DFT results

Compound	Functional	Nearest-neighbor Pt distance at the lowest-energy site [Å]	Adsorption height at the most stable site, measured from the clean surface's topmost atom [Å]	Atoms-in-molecules (AIM) charge at the lowest-energy site [e]	Adatom spin moment magnitude (Hirshfeld) at the preferred adsorption site [μ_B]	Energy in the hcp hollow less that in the fcc hollow [eV]
isolated Al adatom on Pt(111) under 3% biaxial tensile strain	GGA-PBEsol	2.38	1.53	1.55	0.00	-0.155